Rh atom dissolved interstitially in amorphous TiO2, lowest-energy site per supercell, averaged over supercells / r²SCAN+rVV10 on r²SCAN geometries (remark: not checked against measurements; a learned potential made the glass) / (+3/+1) level relative to the valence band maximum 2.04 eV
Ge atom dissolved interstitially in amorphous Si4O5N2, lowest-energy site per supercell, averaged over supercells / HSE06 on r²SCAN geometries (remark: not checked against measurements; a learned potential made the glass) / (+2/0) level relative to the valence band maximum 2.23 eV
α-alumina in R-3c, pair made of an O monovacancy and Ge replacing Al (V(O)–Ge(Al)), total magnetic moment 1 μB for q = -2 and 0 μB for q = -3 / DD-r²SCAN (remark: the same atoms are lower as another defect; a lower electronic state was found) / (-2/-3) level relative to the valence band maximum 8.22 eV / (-2/-3) level's depth below the conduction band minimum 1.93 eV
3C-SiC in F-43m, Ir on Si's site, net spin 0 μB at charge +1 and 1 μB at charge 0 / DD-r²SCAN / (+1/0) level relative to the valence band maximum 2.02 eV / (+1/0) level's depth below the conduction band minimum 0.59 eV